DFT results

tetragonal Al₄Zn₄Mg₅ [#87] by DFT-LDA (remark: doubtful: it includes the strain energy of another functional's geometry) => formation energy -0.02 eV/atom
MgZn2Te3 [C2221], (110) surface, 11.8 Å film by DFT (PBEsol) => calculated band gap 1.95 eV